| crystal | symmetry | case | functional | remark | result |
|---|---|---|---|---|---|
| a-SiO2 functionalized with OH at 4.1 groups/nm² | - | surface O atom (bonded to H and Si, and to Hf of the adsorbate; 0.3 Å below the adsorbate-free surface's top heavy atom) beside the adsorbed product of the step O-H* + O-Hf(OMe)3* → (O)2Hf(OMe)2* + MeOH (earlier: Hf(OMe)4 monomer binds at O-H and loses OMe as MeOH), coverage 0.69 per nm² | HSE06 ΔSCF on r2SCAN+rVV10 geometries | its lab check passed, but had no case like this; one small patch, and a learned potential made the glass; the surface is metastable, as it has a lower form; the product may have lower forms | core-level O 1s binding energy (from the vacuum level of the adsorbate-free surface, calibrated to one measured line) 539.96 eV; core-level O 1s binding-energy shift (relative to the substrate's own line) 1.79 eV |
| isolated Mo adatom on Cu(100) with 25% Ni in the top layer | - | - | RPBE | the same calculation in r2SCAN+rVV10 missed its lab check on metal adatoms; functionals disagree on its spin; the added element's arrangement is assumed | adsorption energy from the free atom (negative if bound) -2.556 eV |
| low-density non-crystalline InGaZnO4 (mass density 5.53 g/cm³) | - | In atom (bonded to 5 O; to 6 O without the defect; 2.42 Å from the defect) at an O vacancy (charge +2; the missing O was bonded to 3 In and 1 Ga; nearest metals Ga at 2.1 Å, In at 2.4 Å, In at 2.4 Å, In at 2.6 Å and In at 3.1 Å) | LAK on r2SCAN geometries | such values missed their lab check, which had only other elements; a learned potential made the glass | quadrupole coupling C_Q of ¹¹⁵In 188 MHz |
| Ag | Fm-3m | jump of one solute W atom into a neighboring Ag vacancy, 2.9 Å jump with fractional vector 0, 0.5, 0.5 | r2SCAN + a wind-force scattering model | this method missed its lab check; the functionals differ widely; not relaxed in its magnetic state | electron-wind coefficient K, the wind's effective charge times the resistivity (negative if pushed along the electron flow) (current along the jump) -530 μΩ cm |
| gas-phase ligand exchange InCp + AlCl3 → InCl + AlCpCl2 | - | - | collision-limit rate theory on ωB97M-V//ωB97X-D3(BJ) | not checked against measurements; no saddle was found, and the real rate may be far lower; one step's saddle wasn't found in DFT | log10 of an upper bound on the reaction probability per collision (100 °C, high-pressure limit) -2.4; log10 of an upper bound on the reaction probability per collision (200 °C, high-pressure limit) -1.8; log10 of an upper bound on the reaction probability per collision (300 °C, high-pressure limit) -1.4; log10 of an upper bound on the reaction probability per collision (400 °C, high-pressure limit) -1.2 |
| one Ru atom filling a monovacancy 2.2 Å beneath the Rh(111) surface | - | - | rev-vdW-DF2 | - | height of Ru above the clean surface's top atoms -2.14 Å; displacement of Ru from the lattice site 0.01 Å; distance from Ru to the nearest Rh 2.63 Å; Bader charge of Ru 0.27 e; largest displacement of a host atom 0.02 Å |
| an isolated pair of neutral Cl and Ba atoms | - | lowest electronic state found, relative to the separate atoms | scalar-relativistic PBE0 | not checked against measurements | interaction energy (0.6 Å apart) 957.1 eV; interaction energy (0.7 Å apart) 579.1 eV; interaction energy (0.8 Å apart) 376.5 eV; interaction energy (0.9 Å apart) 255.0 eV; interaction energy (1 Å apart) 175.7 eV; interaction energy (1.1 Å apart) 121.5 eV |
| AlCl2 adsorbed on Al/Co-terminated CoAl(110) | - | - | rev-vdW-DF2 | - | net Bader charge on the adsorbate 0.41 e; work function change on adsorption (one adsorbate per 0.91 nm²) 0.45 eV; highest harmonic wavenumber of the adsorbate 537 cm-1 |
| isolated neutral Fe–Cu atom pair | - | lowest electronic state found, classical scattering by the repulsive part of the potential, by centre-of-mass energy | scalar-relativistic ωB97M-V | not checked against measurements | momentum-transfer cross section (at 100 eV) 3.29 Å²; momentum-transfer cross section (at 300 eV) 2.01 Å²; momentum-transfer cross section (at 1000 eV) 1.07 Å²; momentum-transfer cross section (at 3000 eV) 0.566 Å² |
| rutile TiO2 | #136 | Ru_i | r²SCAN | - | distance from the Ru atom to its nearest neighbour, O (charge +6) 1.81 Å; distance from the Ru atom to its nearest neighbour, O (charge +5) 1.88 Å; distance from the Ru atom to its nearest neighbour, O (charge +4) 1.95 Å; distance from the Ru atom to its nearest neighbour, O (charge +3) 2.00 Å; distance from the Ru atom to its nearest neighbour, O (charge +2) 2.00 Å; distance from the Ru atom to its nearest neighbour, O (charge +1) 2.00 Å |
| Σ51 (117)[1-10] symmetric tilt grain boundary in fcc Al | - | - | LAK + Landauer transport | the same calculation in r2SCAN missed its lab check | specific resistance 0.322 fΩ m²; mean electron reflection probability 31.6 %; Landauer conductance per area 0.9792 ×10¹⁵ S/m² |
| Al(CH3CH(CH2)CH3)2F → Al(CH3CH(CH2)CH3)2 + F (all species adsorbed, Al3Ta(110), Al termination) | - | - | r2SCAN+rVV10//rev-vdW-DF2 | this method puts whole depositions too far uphill | reaction energy (each species adsorbed separately) 0.83 eV |
| interstitial C at the asymmetric 70° grain boundary (10 -6 -4 1)/(8 -6 -2 -9) in hcp Ru | - | site ranked 49 of 94 from the most stable by a learned potential, 0.99 solute atoms per nm² | r2SCAN + Landauer transport | this method missed its lab check on pure metals' clean boundaries | specific resistance added to the clean boundary's 0.041 fΩ m²; specific resistance 0.800 fΩ m²; mean electron reflection probability (incident from the (10 -6 -4 1) grain) 53.0 %; mean electron reflection probability (incident from the (8 -6 -2 -9) grain) 58.6 %; Landauer conductance per area 0.6972 ×10¹⁵ S/m² |
| Ta3Ga2 | #127 | r2SCAN structure | r²SCAN | - | product ρλ of resistivity and mean free path (constant mean free path, along a) 27.4 ×10⁻¹⁶ Ω m²; product ρλ of resistivity and mean free path (constant mean free path, along c) 11.7 ×10⁻¹⁶ Ω m²; product ρλ of resistivity and mean free path (constant mean free path, from the conductivity's mean over directions) 19.0 ×10⁻¹⁶ Ω m² |
| gaseous W(HCOO)(OH)Cl2 | - | - | ωB97M-V//ωB97X-D3(BJ) | - | ground-state spin multiplicity 3 |
| LaNi2B2C | I4/mmm | r2SCAN structure | r2SCAN + spin-orbit coupling + Boltzmann transport with a constant mean free path | the same calculation in r2SCAN missed its lab check | apparent carrier density from the size of the mean Hall coefficient at 295 K 8.06 ×10²² cm⁻³; Hall mobility at 295 K per nm of mean free path 0.623 cm²/(V s) |